DFT results

CH$_3$* on Al/Rh-terminated RhAl(110) precovered with 8.9 C*/nm², 1.01 nm² cell; rev-vdW-DF2 (remark: the surface itself rearranges; the layer rearranges into a lower form than its reference; the layer has a lower arrangement that the search missed; may include a further rebuilding of the surface; the layer is metastable); minimum adsorbate–surface C–Al distance 1.96 Å; C–H bond length in the adsorbate 1.10 Å
gas-phase dissociation TiCl3(dmp)⁻ → TiCl3 + dmp⁻, dmp: 3-dimethylaminopropyl; ωB97M-V//ωB97X-D3(BJ) (remark: not checked against measurements); E$_{diss}$ at 0 K 4.83 eV
amorphous In-Ga-Zn-O (In:Ga:Zn = 3:1:2), Ga atom (bonded to 5 O; 3.46 Å from the defect) at interstitial H (charge -1; as a hydroxyl; nearest metals Zn at 2.6 Å, In at 2.8 Å, Ga at 2.8 Å, In at 2.8 Å and Zn at 2.9 Å); DFT (r2SCAN) (remark: not checked against measurements; a learned potential made the glass; it may ionize in a larger cell; metals trap two of the electrons, and in HSE06 such forms are almost never as stable as charge +1; without the cell's charged background, about 0.2 eV higher per unit of positive charge; with the core hole its sign may differ); Ga 1s binding energy shift in the initial-state approximation, relative to the Ga mean in the pristine film -0.23 eV; Ga 1s BE shift (initial state only, same atom, defective minus pristine) 0.07 eV
gaseous Cr(CO)4(CNMe), name: tetracarbonyl(methyl isocyanide)chromium; B2GP-PLYP-D3(BJ)//ωB97X-D3(BJ) (remark: not checked against measurements; the double hybrid and the other functionals disagree; spin-contaminated); vertical EA 0.24 eV
adsorbed CCHC(O)O on Pt(111); rev-vdW-DF2; adsorbate net charge from Bader charge analysis -0.58 e; adsorption-induced work function change at a coverage of one adsorbate per 1.29 nm² 0.51 eV; highest adsorbate normal-mode frequency (harmonic approximation) 3055 cm⁻¹
subsurface interstitial O under the Ru(10-10) surface, the most weakly bound atom of an adsorbed layer of 10.1 O atoms/nm² (7 per cell), with the others left on the surface, most stable site 2.15 to 4.3 Å deep; rev-vdW-DF2 (remark: metastable, as a structure with another adatom moved lies lower); O vibrational frequency (lowest of three modes, frozen lattice) 604 cm⁻¹; second lowest of the three O normal-mode frequencies in a rigid host 625 cm⁻¹; vibrational wavenumber of O in the frozen host (highest of its three modes) 713 cm⁻¹
amorphous HfO$_2$ with a surface OH density of 6.7 nm⁻², O atom (bonded to C and Ti) of intact adsorbed Ti(OMe)4, coverage 0.84 per nm²; PBEsol ΔSCF on r2SCAN+rVV10 geometries (remark: not checked against measurements; one small patch, and a learned potential made the glass; a bond of the surface opens); core-level O 1s binding-energy shift (relative to O bonded to C and Ti in gaseous Ti(OMe)4) -0.52 eV
wurtzite AlN with Mg on 8.33% of the cation sites and Zr on 8.33% of the cation sites, (0001) film at 0% biaxial strain, one quasi-random Al40Mg4Zr4N48 cell, lowest unconstrained path found for polarization reversal in 48 formula units; r2SCAN+rVV10 (remark: not checked against measurements); switching barrier E$_b$ 82.3 meV per formula unit
monoclinic ZrO$_2$, C$_{i}$, net spin 1 μB at charge +1 and 0 μB at charge 0; DD-r2SCAN (remark: one charge is never the lowest (negative U); the host also self-traps holes; such values missed their lab check); emission FWHM at 0 K for hole capture in charge state 0 0.66 eV
amorphous In-Ga-Zn oxide (In:Ga:Zn = 2:1:2), O atom (bonded to 2 In and 1 Ga; 3.57 Å from the defect) at an O vacancy (charge +2; the missing O was bonded to 1 In, 1 Ga and 1 Zn; nearest metals Zn at 2.7 Å, Zn at 2.7 Å, Ga at 2.8 Å, In at 3.1 Å and Ga at 3.6 Å); DFT (r2SCAN) (remark: such values missed their lab check; a learned potential made the glass; includes a lasting rearrangement of the glass); electric quadrupole coupling constant C_Q of the O-17 nucleus 5.70 MHz; electric field gradient asymmetry parameter 0.21
the reaction CH3CHCH2NCH3* → CH3CHCHNCH3* + H* on Al/Cu-terminated θ-CuAl2(101); r2SCAN+rVV10//rev-vdW-DF2 (remark: not checked against measurements; the surface itself rearranges); ΔE of reaction with adsorbates at infinite separation 0.08 eV
β-Si$_3$N$_4$(10-10) terminated with 4.5 NH$_2$/nm² and 4.5 NH/nm², etch step (*N)2SiF2 + HF(g) + NH3(g) → (*N)SiF3 + *NH + NH3(g) (HF breaking the Si-N back bond, with NH3 as the proton's relay; once the site has reacted with 1 HF), 1.32 nm² cell; r2SCAN+rVV10 (remark: this method missed its lab check on barriers; a higher saddle may lie on the way; a lower path may exist; the saddle covers only part of the step); activation energy from the adsorbed state 1.16 eV